r2SCAN run on interstitial O in amorphous InGaZnO4 (cooling rate of 270 × 10¹² K/s), at a site where it rests at charge 0 as a peroxide ion, with O bonded to Zn at 1.91 Å, Ga at 2.05 Å, and O bonded to Ga at 1.98 Å, Zn at 1.99 Å (remark: a learned potential made the glass; not checked against measurements, and a related check on crystals missed; a single hole may be bound too weakly; one site in one model) finished: (0/-1) acceptor level below the conduction band = 1.04 eV, (-1/-2) double acceptor level below the conduction band = 0.71 eV, (0/-1) acceptor level above the valence band = 0.28 eV, (-1/-2) double acceptor level above the valence band = 0.61 eV
r2SCAN run on interstitial O in amorphous In-Ga-Zn oxide (In:Ga:Zn = 3:2:1), at a site where it rests at charge 0 as a peroxide ion, with O bonded to In at 2.13 Å, and O bonded to In at 2.26 Å, In at 2.36 Å, In at 2.37 Å (remark: a learned potential made the glass; not checked against measurements, and a related check on crystals missed; a single hole may be bound too weakly; one site in one model) finished: (0/-1) acceptor level below the conduction band = -0.02 eV, (-1/-2) double acceptor level below the conduction band = 0.94 eV, (0/-1) acceptor level above the valence band = 1.35 eV, (-1/-2) double acceptor level above the valence band = 0.38 eV
HSE06 (relaxed in HSE06) run on an interstitial O2 molecule in amorphous In-Ga-Zn oxide (In:Ga:Zn = 2:1:2), at a site beside a void where it rests at charge 0 as a triplet O2 molecule, with O bonded to no metal, and O bonded to Zn at 2.44 Å (remark: a learned potential made the glass; not checked against measurements, and a related check on crystals missed; one site in one model; includes a lasting rearrangement of the glass) finished: (-1/-2) double acceptor level below the conduction band = 0.18 eV
HSE06 (relaxed in HSE06) run on nitrogen substituting for oxygen in amorphous indium gallium zinc oxide (In:Ga:Zn = 10:1:1), at the oxygen site bound to gallium at 1.84 and 1.86 Å and to zinc at 1.94 Å before defect formation (remark: a learned potential made the glass; not checked against measurements, and a related check on crystals missed; one site in one model; includes a lasting rearrangement of the glass; the glass itself moved as HSE06 relaxed it) finished: (0/-1) acceptor level below the conduction band = 0.04 eV, (0/-1) acceptor level above the valence band = 2.19 eV
DD-PBE0 run on an interstitial O2 molecule in amorphous In-Zn oxide (In:Zn = 2:1), at a site beside a void where it rests at charge 0 as a triplet O2 molecule, with O bonded to no metal, and O bonded to Zn at 2.27 Å, Zn at 2.45 Å (remark: a learned potential made the glass; not checked against measurements, and a related check on crystals missed; one site in one model) finished: (0/-2) transition level below the conduction band = 0.56 eV, (0/-1) acceptor level below the conduction band = 0.58 eV, (-1/-2) double acceptor level below the conduction band = 0.53 eV
HISS run on one N atom replacing one O atom in a-In2O3, at an O site with original In–O bond lengths of 2.04, 2.05 and 2.10 Å (remark: a learned potential made the glass; not checked against measurements, and a related check on crystals missed; a single hole may be bound too weakly; one site in one model; may include the glass's own relaxation) finished: (+1/0) donor level below the conduction band = 0.56 eV, (0/-1) acceptor level below the conduction band = 0.64 eV, (+1/0) donor level above the valence band = 2.51 eV, (0/-1) acceptor level above the valence band = 2.44 eV
HISS run on N on O's site in amorphous In-Zn oxide (In:Zn = 1:1), at an O site originally bonded to Zn at 1.95 Å, In at 2.05 Å, In at 2.11 Å (remark: a learned potential made the glass; not checked against measurements, and a related check on crystals missed; one site in one model) finished: (+1/-1) transition level below the conduction band = 0.54 eV, (+1/-1) transition level above the valence band = 2.43 eV
HSE06 (relaxed in HSE06) run on chlorine substituting for oxygen in amorphous indium gallium zinc oxide (In:Ga:Zn = 1:4:1), on the O site with neighbors Zn (1.96 Å), Zn (1.98 Å), Ga (2.02 Å) and In (2.17 Å) in the pristine host (remark: a learned potential made the glass; not checked against measurements; one site in one model) finished: (+1/-1) transition level below the conduction band = -0.53 eV